Calculated properties

[PBE+D3] tetragonal MnNi [#123]: spin moment of Mn = 2.96 μB, spin moment of Ni = 0.00 μB; vs lab value: MnNi (L1_0, P4/mmm): ordered moment 3.8 μB (for Mn)